NbCoCu (No. 74) by PBEsol → length of lattice vector a 4.673 angstrom, lattice constant b 4.842 angstrom, unit-cell edge length c 6.755 angstrom, mass density 9.359 g/cm3, average nearest-neighbour interatomic distance 2.496 angstrom, min. Cu–1NN distance 2.337 angstrom